* Tm$_5$Pb$_2$Ge$_2$ (space group Cmce): isotropic Eliashberg theory in r²SCAN isotropic Eliashberg T$_c$ (r2SCAN) 0.0 K
* Ca$_2$Mg$_2$(CN$_2$)N$_2$ (space group P6$_3$/mmc): HSE06 static ε$_r$ 11.2
* K$_{11}$In(PO$_4$)$_4$ (space group P1), gap: G0W0: the Bethe-Salpeter equation (on r²SCAN's bands) BSE binding energy of the lowest singlet exciton 1.200 eV, first bright exciton energy above S$_1$ 0.000 meV, energy spacing from the lowest singlet exciton (S$_1$) to the first nondark one 0.000 meV, total oscillator strength density of the lowest-lying bright exciton 0.89 per nm³, f$_{osc}$ (first bright exciton, optimal polarization) 2.7 per nm³, energy of the lowest singlet exciton relative to the lowest triplet 1513.3 meV
* CoSc$_6$AlO$_{12}$ (space group R$\bar{3}$): r2SCAN formation energy per atom -3.46 eV/atom